formula	symmetry	theory	permittivity at 633 nm (ε1)	permittivity at 633 nm (ε2)
rhombohedral Y$_8$P$_3$SeS$_4$	R$\bar{3}$m	DFT-r2SCAN	-1.3	1.2
orthorhombic Al$_3$Ni$_2$Ca	Cmcm	DFT-r2SCAN	0.42	14